DFT results

[RPBE] β-silver aluminate(010) surface, 3.4 Å film (remark: doubtful: it includes the strain energy of another functional's geometry): surface energy = 1.17 J/m2
[DFT-PBE] HfTiO4 [Pmn21], Sb substituting for Ti, 1 in 4 (remark: doubtful: it includes the strain energy of another functional's geometry): substitution energy = 6.27 eV